First-principles data

Q: What does HSE06 on r²SCAN geometries give for an O atom (bonded to 1 In and 3 Ga; 2.93 Å from the defect) at interstitial H (charge -1; as H on metal; nearest metals Ga at 1.5 Å, Zn at 2.5 Å, In at 2.6 Å, Zn at 2.9 Å and In at 3.3 Å) in amorphous InGaZnO4 (cooled at 270 K/ps) (remark: such values missed their lab check; a learned potential made the glass; usually not the lowest form at this charge)?
A: The quadrupole coupling C_Q of ¹⁷O is 2.30 MHz.

Task: estimate the r²SCAN+rVV10 result for RuO4 adsorbed on a full inhibitor layer of butylphosphonic acid (bound by BuPO3H2 + OH* → PC4H10O3* + H2O; 0.7 per nm²) on SiOCH, modeled as methylated amorphous SiO2 with 2.8 Si-CH3 and 1.4 OH per nm² (in-plane cell area 1.45 nm²) (remark: one patch of a glass that a learned potential made; the slab may have a lower form).
Answer: shortest distance from the molecule's O to an inhibitor's H 2.05 Å, height of the precursor's Ru above the undisturbed layer's top heavy atom 0.1 Å and net Bader charge of the adsorbed molecule -0.03 e